amorphous ternary oxide containing indium and zinc in a mole ratio of 1 to 3, In atom (with a share of the trapped electrons; neighbours O at 2.11, 2.14 and 2.15 Å; nearest metal Zn at 2.59 Å; 2.41 Å from the defect) at interstitial H (charge -1; as a hydroxyl; nearest metals In at 2.4 Å, Zn at 2.5 Å, Zn at 2.6 Å, Zn at 2.8 Å and Zn at 2.9 Å) by LAK ΔSCF on r2SCAN geometries (remark: not checked against measurements; a learned potential made the glass; it may ionize in a larger cell; metals trap two of the electrons, and in HSE06 such forms are almost never as stable as charge +1; includes a lasting rearrangement of the glass; without the cell's charged background, about 0.2 eV higher per unit of positive charge) -> core-level In 3d binding-energy shift (relative to its element's mean in the defect-free film) -0.60 eV
Ga₃Pt₅ (Cmmm, #65), at the r2SCAN equilibrium geometry, lattice constants ordered c < a < b by HSE (remark: the lattice has imaginary phonons at 295 K in one or more functionals) -> product ρλ of resistivity and mean free path (constant mean free path, along a) 10.1 ×10⁻¹⁶ Ω m², product ρλ of resistivity and mean free path (constant mean free path, along b) 29.7 ×10⁻¹⁶ Ω m², product ρλ of resistivity and mean free path (constant mean free path, along c) 13.7 ×10⁻¹⁶ Ω m², product ρλ of resistivity and mean free path (constant mean free path, from the conductivity's mean over directions) 14.6 ×10⁻¹⁶ Ω m²
an adlayer of chd on Rh(111), 1.57 nm² cell, chd: 1,3-cyclohexadiene by r2SCAN+rVV10//rev-vdW-DF2 (remark: not checked against measurements; at best metastable in rev-vdW-DF2; a forced packing, past saturation; the slab's lower magnetic state isn't used) -> mean adsorption energy per adsorbate (negative if bound) (4.5 per nm²) -0.98 eV
reaction Si(OH)₃-OH + HF + H₃O⁺ (Si–O cleavage, aq), 3 extra explicit H2O, [preassociated etchant] = 1 M, associative mechanism by r2SCAN-D4/SMD//B3LYP-D4 (remark: this method missed its lab check) -> Gibbs energy of the reactant complex relative to the separated reactants (25 °C) 20.5 kJ/mol, Gibbs energy of the first transition state relative to the separated reactants (Si-F forms and 3 H transfers, 25 °C) 53.4 kJ/mol, Gibbs energy of the intermediate relative to the separated reactants (adduct, 25 °C) 16.7 kJ/mol, Gibbs energy of the second transition state relative to the separated reactants (Si-O breaks, 25 °C) 25.4 kJ/mol, Gibbs energy of the product complex relative to the separated reactants (25 °C) -4.2 kJ/mol
SiH₂Cl₂ on Ni/Si-terminated NiSi(111) with preadsorbed Cp (1.9 nm⁻²), 1.54 nm² of surface per periodic cell by r2SCAN+rVV10//rev-vdW-DF2 (remark: the same calculation in rev-vdW-DF2 missed its lab check on clean surfaces; an adsorbed state may be short-lived; the clean surface's cell may differ in width) -> change in adsorption energy from the clean surface (positive if weaker) -0.06 eV
amorphous form of InGaZnO₄, In atom (bonded to 6 O; to 5 O without the defect; 3.95 Å from the defect) at interstitial H (charge -1; as H on metal; nearest metals Ga at 1.6 Å, In at 2.1 Å, In at 2.7 Å, Zn at 3.3 Å and In at 3.4 Å) by LAK on r2SCAN geometries (remark: such values missed their lab check, which had only other elements; a learned potential made the glass; usually not the lowest form at this charge) -> quadrupole coupling C_Q of ¹¹⁵In -283 MHz
Al(CH3)3 adsorbed on Al-terminated θ-CuAl2(001) precovered with 2.2 hfac per nm², 1.83 nm² cell, hfac: hexafluoroacetylacetonate by optB88-vdW//rev-vdW-DF2 (remark: the same calculation in rev-vdW-DF2 missed its lab check on clean surfaces; the layer rearranges into a lower form than its reference; the search may have missed a lower arrangement of the layer) -> adsorption energy (negative if bound) -0.77 eV
isolated Rh adatom on O-covered Mo(110) (0.5 ML O in threefold hollows, 2×1 structure) by transition-state theory on RPBE with r2SCAN+rVV10's prefactor (remark: the same calculation in r2SCAN+rVV10 missed its lab check on barriers; the adatom is metastable, as it's lower once it enters or rearranges the surface) -> rate per path of hopping in the easiest direction (25 °C) 0.19 s⁻¹, rate per path of hopping in the easiest direction (100 °C) 85 s⁻¹, rate per path of hopping in the easiest direction (250 °C) 88000 s⁻¹, rate per path of hopping in the easiest direction (400 °C) 4.1e+06 s⁻¹
tetragonal barium titanium oxide (P4mm, #99), Sb_Ti center, using elemental reference phases for the atomic chemical potentials by rev-vdW-DF2 with HSE06 band edges (remark: the perfect host is probably unstable at 0 K; not checked against measurements) -> formation energy with Fermi level in mid gap 5.06 eV, most stable charge with Fermi level in mid gap 1 e
molybdenite (molybdenum(IV) sulfide) (P6₃/mmc, #194), I_S center by r2SCAN+rVV10 with HSE06 band edges (remark: such peaks were too low in GaN; this method missed its lab check on levels) -> emission peak if radiative (hole capture at charge 0) 1.01 eV
interstitial Cl in amorphous Ga-Zn oxide (Ga:Zn = 1:5), at a site where it rests at charge -1 as a chloride ion, with Cl bonded to Zn at 2.29 Å, Zn at 2.41 Å, Fermi level at the conduction band minimum, against ½Cl2 by HSE (remark: a learned potential made the glass; not checked against measurements; one site in one model) -> formation energy (charge -1) -1.85 eV
third transition state in the aqueous cleavage of the Si-H bond of SiF3-H by HF, 3 further explicit waters, etchant at 1 mol/L, associative path; at this point: Si-H breaks and H transfer by ωB97M-V/SMD//B3LYP-D4 -> Si-H Wiberg bond order (bond to the leaving group) 0.36, intrinsic atomic orbital charge on the central Si 1.95 e, intrinsic atomic orbital charge on the leaving H -0.24 e